[HSE06 ΔSCF on r2SCAN+rVV10 geometries] low-cristobalite SiO2 (101) facet terminated by single silanols at 4.9/nm², C atom (in a molecule with no bond to the surface; bonded to 2 H and 2 C; one of 2 alike) of intact adsorbed BuOH, coverage = 0.61/nm2 (remark: not checked against measurements): core-level C 1s binding-energy shift (relative to C bonded to 2 H and 2 C in gaseous BuOH, 1.52 and 1.52 Å from its heavy neighbours) = -0.13 eV
[HSE06 ΔSCF on r2SCAN geometries] beta-Si3N4 (P63/m), C on Si's site next to Mg on Si's site, charge -2, atom: C with 3 N at 1.32 to 1.43 Å, part of the defect (remark: such values missed their lab check): C 1s core-level binding energy shift relative to substitutional C on the Si site in charge state 0 = -1.69 eV
[RPBE ΔSCF on r2SCAN+rVV10 geometries] clean (110) surface of tungsten, C atom (in CH3O2S; bonded to 3 H and S) of reacted MeSO3H (split into CH3O2S (on W) and OH (on W)), coverage = 0.88/nm2 (remark: not checked against measurements; other products may be lower): core-level C 1s binding-energy shift (relative to C bonded to 3 H and S in gaseous MeSO3H, after adding the adsorbate-free surface's work function) = -2.15 eV
[r2SCAN ΔSCF on r2SCAN+rVV10 geometries] bare Si(100), with buckled dimers (p(2×2)), C atom (bonded to 2 H, C and Al; C-C 1.53 Å, C-Al 1.99 Å; one of 2 alike) of intact adsorbed AlEt3, coverage 0.85 per nm² (remark: not checked against measurements; at best metastable, as a reacted form is lower): binding-energy shift ΔE_B of the C 1s level relative to C with 2 H, C and Al as neighbors in gaseous Et3Al = -1.43 eV, initial-state part of the C 1s shift (relative to C bonded to 2 H, C and Al in gaseous AlEt3) = 0.13 eV, final-state (screening) part of the C 1s shift (relative to C bonded to 2 H, C and Al in gaseous AlEt3) = -1.56 eV
[r2SCAN ΔSCF on r2SCAN+rVV10 geometries] clean (111) surface of copper, C atom (bonded to H, C and N; 3.0 Å above the adsorbate-free surface's top heavy atom) of intact adsorbed imidazole, coverage = 1.14/nm2 (remark: not checked against measurements; the hole is probably overscreened in this small cell): core-level C 1s binding-energy shift (relative to C bonded to H, C and N in gaseous imidazole, 1.37 and 1.37 Å from its heavy neighbours, after adding the adsorbate-free surface's work function) = -0.15 eV, final-state (screening) part of the C 1s shift (relative to C bonded to H, C and N in gaseous imidazole, 1.37 and 1.37 Å from its heavy neighbours, after adding the adsorbate-free surface's work function) = -2.28 eV
[RPBE ΔSCF on r2SCAN+rVV10 geometries] 0.5 ML O(3-fold hollow)/Mo(110)-(2×1), C atom (bonded to 2 O and C) of intact adsorbed tBuCOOH, coverage = 0.89/nm2 (remark: not checked against measurements): core-level C 1s binding-energy shift (relative to C bonded to 2 O and C in gaseous tBuCOOH, after adding the adsorbate-free surface's work function) = -2.09 eV
[HSE06 ΔSCF on r2SCAN+rVV10 geometries] hydroxylated α-Al2O3(0001) (15.3 bridging OH/nm²), C atom (in a molecule with no bond to the surface; bonded to H and 2 C) of intact adsorbed acetylacetone (enol), coverage = 0.73/nm2 (remark: not checked against measurements): C 1s BE shift (ref. C bound to H and 2 C in Hacac vapor) = -0.78 eV
[r2SCAN ΔSCF on r2SCAN+rVV10 geometries] clean (0001) surface of ruthenium, C atom (bonded to H and 2 C, and to Ru of the surface; one of 3 alike) of intact adsorbed aniline, coverage = 0.99/nm2 (remark: not checked against measurements): C 1s binding energy shift vs. gaseous aniline (reference C bonded to H and 2 C, bond lengths to non-H atoms 1.39 and 1.40 Å) after adding the work function of the surface without the adsorbate = -0.26 eV, initial-state part of the C 1s shift (relative to C bonded to H and 2 C in gaseous aniline, 1.39 and 1.40 Å from its heavy neighbours, after adding the adsorbate-free surface's work function) = 2.35 eV, final-state (screening) part of the C 1s shift (relative to C bonded to H and 2 C in gaseous aniline, 1.39 and 1.40 Å from its heavy neighbours, after adding the adsorbate-free surface's work function) = -2.61 eV
[RPBE ΔSCF on r2SCAN+rVV10 geometries] bare C54-TiSi2(001), C atom (bonded to 2 H, C and S) of intact adsorbed EtSH, coverage 0.64 per nm² (remark: not checked against measurements; the thin slab distorts; the surface is metastable, as it has a lower form): core-level C 1s binding-energy shift (relative to C bonded to 2 H, C and S in gaseous EtSH, after adding the adsorbate-free surface's work function) = -2.11 eV
[PBEsol ΔSCF on r2SCAN+rVV10 geometries] bare monoclinic HfO2(-111), C atom (bonded to H, 2 C and Ru; one of 7 alike) of intact adsorbed Ru(EtCp)2, coverage 0.76 per nm² (remark: not checked against measurements): core-level C 1s binding-energy shift (relative to C bonded to H, 2 C and Ru in gaseous Ru(EtCp)2, 1.43, 1.43 and 2.18 Å from its heavy neighbours) = 0.08 eV
[r2SCAN ΔSCF on r2SCAN+rVV10 geometries] bare TiN(100), C atom (bonded to 2 H and 2 C; one of 2 alike) of intact adsorbed 3-hexyne, coverage 0.86 per nm² (remark: not checked against measurements; a bond of the surface opens; the hole is probably overscreened in this small cell): core-level C 1s binding-energy shift (relative to C bonded to 2 H and 2 C in gaseous hexyne, after adding the adsorbate-free surface's work function) = -2.89 eV, final-state (screening) part of the C 1s shift (relative to C bonded to 2 H and 2 C in gaseous hexyne, after adding the adsorbate-free surface's work function) = -2.07 eV
[r2SCAN ΔSCF on r2SCAN+rVV10 geometries] clean RuAl(110), C atom (bonded to 3 H and S) of intact adsorbed MeSH, coverage = 1.00/nm2 (remark: not checked against measurements; at best metastable, as a reacted form is lower): core-level C 1s binding-energy shift (relative to C bonded to 3 H and S in gaseous MeSH, after adding the adsorbate-free surface's work function) = -1.84 eV, initial-state part of the C 1s shift (relative to C bonded to 3 H and S in gaseous MeSH, after adding the adsorbate-free surface's work function) = 1.11 eV, final-state (screening) part of the C 1s shift (relative to C bonded to 3 H and S in gaseous MeSH, after adding the adsorbate-free surface's work function) = -2.95 eV
[RPBE ΔSCF on r2SCAN+rVV10 geometries] clean (111) surface of rhodium, C atom (bonded to H, 2 C and Ru; C-C 1.45 to 1.46 Å, C-Ru 2.09 Å) of intact adsorbed Ru(EtCp)2, coverage = 1.01/nm2 (remark: not checked against measurements; partly dissociated, with a bond stretched by over 18%): C 1s binding energy shift relative to C bonded to H, 2 C and Ru in gas-phase Ru(EtCp)2 (1.43, 1.43 and 2.18 Å from its heavy neighbors), with the adsorbate-free surface's work function added = -0.62 eV
[r2SCAN ΔSCF on r2SCAN+rVV10 geometries] NH2-terminated AlN(0001) with NH3 replacing NH2 on one in four of the top Al atoms, C atom (bonded to 3 H and Al; one of 2 alike) of intact adsorbed AlMe2(OiPr), coverage = 1.00/nm2 (remark: not checked against measurements; the slab has an unscreened polarization field): C 1s binding energy shift relative to C bonded to 3 H and Al in gas-phase AlMe2(OiPr) = -2.39 eV, initial-state part of the C 1s shift (relative to C bonded to 3 H and Al in gaseous AlMe2(OiPr)) = -1.34 eV, final-state (screening) part of the C 1s shift (relative to C bonded to 3 H and Al in gaseous AlMe2(OiPr)) = -1.05 eV
[HSE06 ΔSCF on r2SCAN+rVV10 geometries] bare wurtzite ZnO(10-10), C atom (in C9H24HfN3; bonded to 2 H, N and C; one of 3 alike) of the adsorbed product of the step Hf(NEtMe)4 → Hf(NEtMe)3* + NEtMe*, coverage 0.75 per nm² (remark: not checked against measurements; the product may have lower forms): C 1s CLS relative to C bonded to 2 H, one N and one C in an isolated Hf(NEtMe)4 molecule = -0.04 eV
[PBEsol ΔSCF on r2SCAN+rVV10 geometries] hydroxylated m-ZrO2(-111) slab with 4.5 bridge-bonded OH per nm² of surface, C atom (bonded to 3 H and C; one of 2 alike) of intact adsorbed acetylacetone (enol), coverage = 0.75/nm2 (remark: not checked against measurements; at best metastable, as a reacted form is lower; a bond of the surface opens): C 1s core-level shift with respect to C bound to 3 H and one C in gas-phase acetylacetone, 1.50 Å from its non-hydrogen neighbour = -1.14 eV
[RPBE ΔSCF on r2SCAN+rVV10 geometries] clean (111) surface of iridium, C atom (in CO; bonded to O, and to 3 Ir of the surface) of the adsorbed product of the step CoCp(CO)2 → Co(C5H5)(CO)* + CO*, coverage = 0.98/nm2 (remark: not checked against measurements; the product may have lower forms): C 1s core-level shift (CLS) referenced to gaseous CpCo(CO)₂ (C bonded to O and Co) after addition of the adsorbate-free substrate's work function = -1.76 eV